Q: What does ωB97M-V/SMD//B3LYP-D4 give for the intermediate of Br2-mediated oxidation of the Zn–Se bond of Zn(OH)(H2O)2–SeH, a cluster model of ZnSe, in water (3 further explicit waters, etchant at 1 mol/L, multistep oxidation; at this point: with the bond whole and no new group other than water on the metal)?
A: The Zn–Se(leaving group) Wiberg bond index is 0.27, the IAO atomic charge at the Zn centre is 1.50 e and the charge of the departing Se atom in the intrinsic atomic orbital basis is -0.06 e.

Task: estimate the r²SCAN+rVV10 result for a wurtzite Zn0.67Mg0.33O(0001) film sandwiched between C-terminated TiC(111) electrodes under short-circuit conditions (8 cation planes thick, ordered alloy with zigzag chains of the rarer cation, rock-salt TiC strained to fit the film, single domain) (remark: not checked against measurements; the electrode is strained by up to 6.1%; an electrode reconstructed; an interface reacted).
Answer: zero-field out-of-plane polarisation of the structure at the film centre, referenced to the layered hexagonal structure 78.6 μC/cm², electric flux density at the center of the film 76.3 μC/cm² and perpendicular strain ε⊥ at the centre of the film, measured from bulk with the same in-plane lattice -0.5 %

Task: estimate the r²SCAN on HSE06 geometries result for the O_{P}–S_{P} complex in indium phosphide (charge +1, spin 1/2, about Cs symmetry, nucleus: In with 4 P at 2.55 to 2.58 Å, 7.05 Å from the atom with the most spin, mean of 2 alike) (remark: this charge is never the stable one; the isotropic part lacks core polarization; in a test radical the isotropic part was over 25% off the all-electron value).
Answer: Fermi contact hyperfine parameter a of ¹¹⁵In 72.5 MHz and anisotropic ¹¹⁵In hyperfine interaction constant b (A∥ = a + 2b) 2.70 MHz

Task: estimate the PBE0-D3(BJ) on r²SCAN+rVV10 geometries result for the reaction Ti-O + CH3OH → Ti-OCH3 + H-O of one molecule with one Ti-O bond in vitreous TiO2 (at one 1.84 Å bond picked for a low transition state, with the attacked Ti bonded to 6 O, and the leaving O to 2 Ti at an angle of 101° to the bond) (remark: barely checked against measurements; a learned potential made the glass; other bonds change too; probably about 0.2 eV too low, to judge by coupled cluster on molecules; the search is unsure in glasses with a metal; includes a lasting rearrangement of the glass).
Answer: barrier height ΔE‡ relative to the infinitely separated molecule and glass 0.19 eV

Q: What does ωB97M-V/SMD//B3LYP-D4 give for the aqueous cleavage of the Si-O bond of Si(OSiH3)3-OSiH3 (a cluster model of SiO2) by HF2⁻ with NH4⁺ (3 further explicit waters, etchant at 1 mol/L, its parts already together, associative path) (remark: this method missed its lab check)?
A: The ΔE_elec of the reactant complex vs. separated reactants is -35.2 kJ/mol, the Eel(TS1, Si-F formation) − Eel(separated reactants) is -25.3 kJ/mol, the E_elec rel. to isolated reactants (INT, adduct) is -41.7 kJ/mol, the electronic energy of the second transition state (Si–O bond breaking with 2 hydrogen transfers) with respect to the isolated reactants is -14.7 kJ/mol and the ΔEel(separated reactants → product complex) is -71.4 kJ/mol.

Task: estimate the r²SCAN ΔSCF on r²SCAN+rVV10 geometries result for a surface Ge atom (bonded to 2 Ge, and to N of the adsorbate; 0.7 Å below the adsorbate-free surface's top heavy atom) beside reacted NH (inserted into a surface Ge-Ge bond) on bare Ge(100), with buckled dimers (p(2×2)) (coverage 0.78 per nm²) (remark: a 3p hole stands in for the 3d one; other products may be lower).
Answer: initial-state contribution to the Ge 3d5/2 core-level shift relative to the substrate peak 0.55 eV

Task: estimate the DFT-LDA result for ZrO2 in the tetragonal P42/nmc phase with 3.12% anion-site C substitution and compensating vacancies on 3.12% of the O sites (stress-free, Zr32C2O60 cell) (remark: not checked against measurements).
Answer: direction-averaged optical permittivity 5.92

Q: What does PW6B95-D3(BJ)//ωB97X-D3(BJ) give for the RC for gas-phase oxidative addition of HBr at Rh(Me-amd)(CO)2 (→ RhH(Me-amd)Br(CO)2) (singlet; Me-amd: N,N'-dimethylacetamidinate) (remark: not checked against measurements)?
A: The H − H(separated reactants) at 298 K is -32.0 kJ/mol.

Task: estimate the harmonic transition-state theory on rev-vdW-DF2 result for SiH(CH3)3* → SiH(CH3)2* + CH3* on molybdenum(110) with a preadsorbed acac layer of 2.3 acac per nm² (1.75 nm² cell, acac: acetylacetonate) (remark: this method missed its lab check on clean surfaces' barriers; the layer has a lower arrangement that the search missed; only an estimate, as no saddle converged; may be too fast, as any rise to the separated fragments isn't counted; further bonds break past the saddle).
Answer: log10(kf/s⁻¹) at 200 °C -1.2, log10(kf/s⁻¹) at 300 °C 0.8, log10(kf/s⁻¹) at 400 °C 2.3 and log10 of the reactive uptake coefficient at 300 °C, excluding site blocking by the layer -11.5

Q: What does DD-PBE0 on HSE06 geometries give for the F_{O}–H_{i} complex in o-hafnium oxide (Pca21, orthorhombic) (charge -1, spin 1/2, on the O site with 3 Hf at a mean 2.10 Å, about C1 symmetry, nucleus: H with 3 Hf at 1.98 to 2.19 Å, 1 F at 2.09 Å and 1 O at 2.22 Å, part of the defect, 1.98 Å from the atom with the most spin) (remark: this charge is never the stable one; the electron may be partly the host's own)?
A: The isotropic hyperfine constant a of the ¹H nucleus is -20.1 MHz, the axial component b of the ¹H hyperfine tensor (with A∥ = a + 2b) is 5.81 MHz and the site spin magnetisation (Voronoi-cell integration) is 0.086 electrons.

Q: What does r²SCAN+rVV10 give for the band of the Si-O stretch of OH bonded to Hf and Si (one mode per cell) at the reacting site after the step O-HfCl3* + H2Se → O-HfCl2(SeH)* + HCl (earlier: HfCl4 binds at O-H and loses Cl as HCl) on α-cristobalite SiO2(101) surface with 4.9 single silanol groups per nm² (1.6 nm² cell) (remark: not checked against measurements; the product may have lower forms)?
A: The infrared intensity per cell for polarization perpendicular to the surface is 53 km/mol.

Task: estimate the r2SCAN meta-GGA result for the 11 O atoms (those within 4 Å of the defect) at interstitial H (charge -1; as H on metal; nearest metals Zn at 1.6 Å, In at 1.9 Å, In at 3.0 Å, In at 3.4 Å and In at 3.5 Å) in amorphous In-Ga-Zn oxide (In:Ga:Zn = 3:1:1) (remark: not checked against measurements; a learned potential made the glass; usually not the lowest form at this charge; without the cell's charged background, about 0.2 eV higher per unit of positive charge).
Answer: mean initial-state chemical shift in O 1s binding energy with respect to the same sites in the defect-free host -0.08 eV

Q: What does HSE06 hybrid DFT give for Ga on Ge's site in rutile GeO2 (P42/mnm) (charge 0, spin 1/2, about Cs symmetry, nucleus: O with 2 Ge at 1.84 to 1.86 Å and 1 Ga at 1.95 Å, 2.75 Å from the atom with the most spin, mean of 2 alike)?
A: The ¹⁷O Fermi contact term is -2.75 MHz, the anisotropic part b of the ¹⁷O hyperfine interaction (A∥ = a_iso + 2b) is -4.03 MHz, the ¹⁷O quadrupole coupling constant is 7.27 MHz, the EFG asymmetry parameter η is 0.25, the site spin magnetisation (Voronoi-cell integration) is 0.020 electrons and the net s-electron spin within the atom's projector augmented-wave sphere is 0.001 electrons.

Q: What does r2SCAN meta-GGA give for a Ga atom (bonded to 4 O; 3.88 Å from the defect) at an O vacancy holding one H (charge +1; as H on metal; the missing O was bonded to 2 In and 2 Ga; nearest metals Ga at 1.9 Å, Ga at 2.2 Å, In at 2.4 Å, In at 2.4 Å and Zn at 3.5 Å) in amorphous mixed oxide of indium, gallium and zinc in the atomic proportions 2:3:1 (remark: such values missed their lab check; a learned potential made the glass)?
A: The nuclear quadrupole coupling constant C_Q of ⁷¹Ga is 14.9 MHz and the EFG asymmetry parameter η is 0.82.

Task: estimate the DFT-LDA result for ZrO2 (polar orthorhombic, No. 29) doped with Ca and Ta on 6.25% and 12.5% of the cation sites respectively (stress-free, one quasi-random Zr26Ta4Ca2O64 cell, single domain, axis 1 the long one and 3 along the polarization as counted from fluorite) (remark: not checked against measurements).
Answer: piezoelectric tensor component d33 -2.2 pm/V, piezoelectric tensor component d31 -1.1 pm/V, piezoelectric tensor component d32 -2.9 pm/V, piezoelectric tensor component d15 -0.8 pm/V, piezoelectric tensor component d24 11.5 pm/V and effective d33,f of a film clamped by its substrate, along c -3.67 pm/V

Task: estimate the HSE06 hybrid DFT result for polar orthorhombic (Pca21) Hf0.5Zr0.5O2 with Tb on 18.8% of the cation sites and compensating vacancies on 4.69% of the O sites (stress-free, one quasi-random Hf13Zr13Tb6O61 cell, single domain, axis 1 the long one and 3 along the polarization as counted from fluorite) (remark: not checked against measurements; the polar phase is strongly distorted; a more distorted form of the stress-free polar phase is lower).
Answer: piezoelectric tensor component d33 -0.5 pm/V, piezoelectric tensor component d31 0.7 pm/V, piezoelectric tensor component d32 -1.1 pm/V, piezoelectric tensor component d15 0.1 pm/V, piezoelectric tensor component d24 9.2 pm/V and effective d33,f of a film clamped by its substrate, along c -0.75 pm/V